First-principles data

formula & symmetry & system & method & remark & result \\
\hline
ferroelectric o-phase (Pca21) ZrO$_{2}$ (001) layer between two grounded N-terminated VN (111) contacts & - & 8 cation planes thick, rock-salt VN strained to fit the film, abrupt single-domain model, polarization counted from cubic fluorite & PBEsol on r2SCAN+rVV10 geometries & the same calculation in HSE06 missed its lab check; the electrode is strained by up to 5.0%; an electrode reconstructed & electron Schottky barrier height with polarization pointing toward the interface 2.48 eV; hole barrier height for polarization directed toward the interface 1.40 eV \\
rhombohedral lanthanum aluminate & - & interstitial Si atom & r2SCAN & the spin is unsure; a lower state may be missing & number of unpaired electrons per defect of charge +4 0.0; number of unpaired electrons per defect of charge +3 1; number of unpaired electrons per defect of charge +2 0.0; number of unpaired electrons per defect of charge +1 1; number of unpaired electrons per defect of charge 0 0.0; m$_{loc}$(Si), q = +3, PAW-sphere projection 0.23 μ_B \\
Ru (ruthenium) & P6$_{3}$/mmc & O_i–S_Ru defect pair, 96-site supercell & RPBE on rescaled r2SCAN geometries & not checked against measurements; the interaction reaches far, so further shells and periodic images may matter; only an order of magnitude, with no vibrational entropy & common logarithm of the equilibrium pair formation constant at 100 °C (pairs over the product of unbound solutes, each normalised per host atom, at infinite dilution) 17.2; common logarithm of the equilibrium pair formation constant at 400 °C (pairs over the product of unbound solutes, each normalised per host atom, at infinite dilution) 9.6 \\
non-crystalline SiO$_{2}$ with 1 mol of OH per 6 mol of Si (simulation cell Si$_{36}$O$_{75}$H$_{6}$) & - & one Cl2 molecule, at one cell's lowest site, centred 2.95 Å from the nearest atom of the undisturbed glass, closest contact Cl to O 2.91 Å & r2SCAN+rVV10 & not checked against measurements; the glass is a bond-switching model & solution energy (relative to the free gas, negative if bound) -0.36 eV; zero-point energy correction to the solution energy 0.03 eV \\
Mo(110)/m-HfO$_{2}$(010)/Mo(110) MIM structure with 5.6 added oxygen atoms per nm² & - & Hf atom (bonded to 6 O at 2.05 to 2.26 Å and 1 N at 2.09 Å; bonded to the added N; 3.2 Å into the monoclinic HfO2(010) from the electrode's outer plane) at N on O's site (1.7 Å into the monoclinic HfO2(010) from the electrode's outer plane) in a stack & r2SCAN ΔSCF & atoms' shifts narrowly missed their lab check; one small model of the interface; the oxide's binding energies are probably too high & ΔE$_{B}$(Hf 4f) relative to HfF$_{4}$ vapor (solid referred to the Fermi level, vapor to the vacuum level) -9.17 eV \\
otherwise clean Ge (001)-2×1 surface with −3.0% in-plane lattice strain & - & reaction PH2* → PH* + H* (decomposition of an adsorbed fragment; the group's H moves to a surface Ge atom that is two bonds from its site, and its P atom bonds to a surface Ge atom that is two bonds from its site) at the two atoms of one dimer (Ge-PH2 and Ge-H), 2.41 nm² cell & r2SCAN+rVV10 & - & H-Ge internuclear distance across the new bond in the optimized product structure 1.54 Å; P-Ge internuclear distance across the new bond in the optimized product structure 2.44 Å \\
bixbyite indium oxide & - & Gd substituting for In, C2-symmetric In site, neutral & PBEsol (partly with r2SCAN force constants) + T-matrix and Boltzmann transport & the same calculation in r2SCAN missed its lab check & κ$_{ph}$ (T = 300 K, n$_{def}$ = 1 × 10¹⁷ cm⁻³) 12.8 W/(m K); κ$_{ph}$ (T = 300 K, n$_{def}$ = 1 × 10¹⁸ cm⁻³) 12.8 W/(m K); 300 K lattice thermal conductivity at a defect density of 1E19 cm-3 12.7 W/(m K); phononic thermal conductivity at room temperature with 1 × 10²⁰ defects per cubic centimeter 12.1 W/(m K); k$_{L}$ (300 K, defect conc. 1e21 cm⁻³) 9.47 W/(m K) \\
zinc-blende Si$_{0.5}$Ge$_{0.5}$ & - & H–C complex ($\mathrm{H_{i}}$–$\mathrm{C_{Si}}$), an ordered alloy, charge 0, C3v symmetry, atom: the defect's H, with 1 C as neighbours & r2SCAN & - & on-site force constant along the stiffest axis (all other atoms fixed) 25.3 eV/Å²; middle eigenvalue of the on-site force-constant matrix with all other atoms held fixed 3.10 eV/Å²; self-force constant along the softest principal axis with the rest of the lattice frozen 3.10 eV/Å²; harmonic zero-point energy difference (H minus D) 78 meV \\